1. Cs$_{3}$Hg$_{2}$F$_{9}$ [P$\bar{3}$m1]: r2SCAN field gradient Vzz (Hg) 7.16 ×10²¹ V/m², field gradient's asymmetry (Hg) 0.37, quadrupole coupling size (Hg) 67.0 MHz, highest NQR line (Hg) 34.2 MHz
2. Cu$_{2}$Au$_{4}$Al [I4/mmm]: r2SCAN field gradient Vzz (Au) 14.7 ×10²¹ V/m², field gradient's asymmetry (Au) 0.60
3. Cs$_{8}$Au$_{3}$Cl$_{4}$F [R$\bar{3}$m]: r²SCAN+rVV10 field gradient Vzz (Au) -1.69 ×10²¹ V/m², field gradient's asymmetry (Au) 0.68, quadrupole coupling size (Au) 22.3 MHz, highest NQR line (Au) 12.0 MHz, field gradient's asymmetry (F) 0.00
4. Zr7Ir3 [P63mc]: r2SCAN field gradient Vzz (Ir) 41.0 ×10²¹ V/m², field gradient's asymmetry (Ir) 0.25, quadrupole coupling size (Ir) 810 MHz, highest NQR line (Ir) 409 MHz
5. Co$_{2}$RhPt$_{3}$ [Cmmm]: r2SCAN field gradient Vzz (Rh) -0.77 ×10²¹ V/m², field gradient's asymmetry (Rh) 0.77
6. VPd6Pt2 [Fmmm]: r2SCAN field gradient Vzz (Pt) -9.44 ×10²¹ V/m², field gradient's asymmetry (Pt) 0.23
7. AuGeTe$_{3}$ [C2/m]: r²SCAN+rVV10 field gradient Vzz (Au) 19.7 ×10²¹ V/m², field gradient's asymmetry (Au) 0.49, quadrupole coupling size (Au) 260 MHz, highest NQR line (Au) 135 MHz, field gradient's asymmetry (Ge) 0.01
8. La$_{8}$Y$_{2}$In [C2/m]: r2SCAN field gradient Vzz (Y) 3.38 ×10²¹ V/m², field gradient's asymmetry (Y) 0.65, field gradient Vzz (In) 1.39 ×10²¹ V/m², field gradient's asymmetry (In) 0.33, quadrupole coupling size (In) 25.9 MHz, highest NQR line (In) 4.27 MHz
9. Y$_{6}$IrSe$_{3}$S$_{2}$ [C2/m]: r2SCAN field gradient Vzz (Ir) -29.6 ×10²¹ V/m², field gradient's asymmetry (Ir) 0.30, quadrupole coupling size (Ir) 583 MHz, highest NQR line (Ir) 296 MHz
10. NbMnPt$_{2}$ [P4/mmm]: r2SCAN field gradient Vzz (Nb) 0.43 ×10²¹ V/m², quadrupole coupling size (Nb) 3.34 MHz, highest NQR line (Nb) 0.556 MHz
11. Ni$_{3}$PtSi$_{4}$ [Pm]: r2SCAN field gradient Vzz (Pt) 9.65 ×10²¹ V/m², field gradient's asymmetry (Pt) 0.11
12. Ba6In2P [P21/c]: r2SCAN field gradient Vzz (In) 8.70 ×10²¹ V/m², field gradient's asymmetry (In) 0.47, quadrupole coupling size (In) 162 MHz, highest NQR line (In) 26.6 MHz, field gradient Vzz (P) -0.89 ×10²¹ V/m², field gradient's asymmetry (P) 0.40
13. HgHfSe$_{2}$ [R$\bar{3}$m]: r²SCAN+rVV10 field gradient Vzz (Hg) 0.95 ×10²¹ V/m², field gradient's asymmetry (Hg) 0.00, quadrupole coupling size (Hg) 8.89 MHz, highest NQR line (Hg) 4.44 MHz
14. Ca$_{3}$Ir$_{3}$Si$_{8}$ [F$\bar{4}$3m]: r2SCAN field gradient Vzz (Ir) -5.23 ×10²¹ V/m², field gradient's asymmetry (Ir) 0.36, quadrupole coupling size (Ir) 103 MHz, highest NQR line (Ir) 52.6 MHz
15. Pt$_{2}$HfGe [Cmcm]: r2SCAN field gradient Vzz (Pt) -8.35 ×10²¹ V/m², field gradient's asymmetry (Pt) 1, field gradient Vzz (Hf) 9.54 ×10²¹ V/m², quadrupole coupling size (Hf) 777 MHz, highest NQR line (Hf) 163 MHz
16. Ho2Au2In [P4/mbm]: r2SCAN field gradient Vzz (Au) 19.2 ×10²¹ V/m², field gradient's asymmetry (Au) 0.70, quadrupole coupling size (Au) 254 MHz, highest NQR line (Au) 137 MHz
17. BiIrS [Pca2$_{1}$]: r2SCAN field gradient Vzz (Ir) -7.20 ×10²¹ V/m², field gradient's asymmetry (Ir) 0.61
18. Li3OsO4 [P2/c]: r2SCAN field gradient Vzz (Os) 4.77 ×10²¹ V/m², field gradient's asymmetry (Os) 0.02, quadrupole coupling size (Os) 99.2 MHz, highest NQR line (Os) 49.6 MHz
19. PdPt$_{2}$Zn$_{4}$ [I4/mmm]: r2SCAN field gradient Vzz (Pt) -14.6 ×10²¹ V/m², field gradient's asymmetry (Pt) 0.56
20. Nb$_{2}$IrGa$_{3}$ [P6$_{3}$/mmc]: r2SCAN field gradient Vzz (Nb) -0.28 ×10²¹ V/m², quadrupole coupling size (Nb) 2.14 MHz, highest NQR line (Nb) 0.357 MHz, field gradient Vzz (Ir) 2.51 ×10²¹ V/m², field gradient's asymmetry (Ir) 0.00
21. CrIr$_{2}$Pd [R$\bar{3}$m]: r2SCAN field gradient Vzz (Ir) 4.62 ×10²¹ V/m², field gradient's asymmetry (Ir) 0.55
22. Y$_{5}$PtTe$_{4}$ [I4/mmm]: r²SCAN+rVV10 field gradient Vzz (Pt) 41.5 ×10²¹ V/m², field gradient's asymmetry (Pt) 0.00
23. Y$_{2}$Fe$_{3}$Ir$_{2}$B$_{4}$ [Fmmm]: r2SCAN field gradient Vzz (Ir) 21.1 ×10²¹ V/m², field gradient's asymmetry (Ir) 0.01, quadrupole coupling size (Ir) 416 MHz, highest NQR line (Ir) 208 MHz
24. La$_{2}$AuO$_{4}$ [Cmce]: r2SCAN field gradient Vzz (Au) 31.8 ×10²¹ V/m², field gradient's asymmetry (Au) 0.01